First-principles data

* LaLu3O6 (space group R3): r2SCAN mass per unit volume 8.775 g/cm^3, average distance from each atom to its closest neighbor 2.200 angstrom, a-axis length 5.775 angstrom, unit-cell edge length c 14.94 angstrom, ⟨d⟩ from the Lu site to its 6 NNs 2.238 angstrom
* Pb₂Cd₂S₃Se (space group R-3m): r2SCAN mass per unit volume 7.049 g/cm^3, average distance from each atom to its closest neighbor 2.850 angstrom, a-axis length 4.074 angstrom, unit-cell edge length c 40.03 angstrom, ⟨d⟩ from the Cd site to its 6 NNs 2.812 angstrom